Calculated properties

DFT (r2SCAN) predicts that an O atom (bonded to 1 In and 3 Zn at 1.92 to 2.29 Å) in reduced-density amorphous InGaZnO4 (ρ = 5.53 g cm⁻³) (quenched, defect-free, sample ID 3) (remark: such values missed their lab check; a learned potential made the glass) has a ¹⁷O C_Q of -1.81 MHz and an asymmetry parameter η of the electric field gradient tensor of 0.23.
r2SCAN with semicore states gives an O atom (bonded to 2 In, 1 Ga and 1 Zn at 1.88 to 2.23 Å) in amorphous indium gallium zinc oxide with an atomic ratio of In:Ga:Zn = 2:2:1 (quenched, defect-free, sample ID 5) (remark: such values missed their lab check; a learned potential made the glass) a ¹⁷O C_Q of 2.21 MHz.
DFT (r2SCAN) predicts that an O atom (bonded to 4 Zn; 3.13 Å from the defect) at an O vacancy (charge +2; the missing O was bonded to 2 In and 2 Zn; nearest metals Zn at 2.3 Å, In at 2.6 Å, Zn at 2.8 Å, In at 2.8 Å and Ga at 3.1 Å) in amorphous indium gallium zinc oxide with an atomic ratio of In:Ga:Zn = 5:1:3 (remark: such values missed their lab check; a learned potential made the glass; includes a lasting rearrangement of the glass) has a ¹⁷O C_Q of 1.90 MHz and an asymmetry parameter η of the electric field gradient tensor of 0.57.
LAK on r2SCAN geometries gives an O atom (bonded to 2 In and 1 Zn; 3.01 Å from the defect) at interstitial H (charge +1; as a hydroxyl; nearest metals Zn at 2.5 Å, Zn at 2.7 Å, Zn at 2.8 Å, In at 2.9 Å and Ga at 3.6 Å) in amorphous indium gallium zinc oxide with an atomic ratio of In:Ga:Zn = 4:2:3 (remark: such values missed their lab check; a learned potential made the glass) a ¹⁷O C_Q of 5.60 MHz.